Simulation summary

Calculations on TlHgBr3 (space group #62) with r2SCAN+rVV10 yield a shear modulus of 8 GPa and a Young's modulus of 20 GPa.
Calculations on GdLuOsPt (space group #216) with DFT-r2SCAN yield a shear modulus of 45 GPa and a Young's modulus of 122 GPa.
Calculations on Ti2VBN2 (space group Cmcm) (no spin) with DFT-PBE yield a shear modulus of 191 GPa and a Young's modulus of 464 GPa.
Calculations on U2O3Cl4 (space group #12) with r2SCAN+rVV10 yield a shear modulus of 14 GPa and a Young's modulus of 35 GPa.